First-principles data

With HSE06, we obtain for Cu6BSn2 in Fm-3m, no. 225 (remark: doubtful) a density of states N(E) averaged over approximately E_F ± 0.2 eV of 0.281 states/eV per atom. With HSE06, we obtain for ScTiW in Imma, no. 74 a density of states N(E) averaged over approximately E_F ± 0.2 eV of 1.258 states/eV per atom.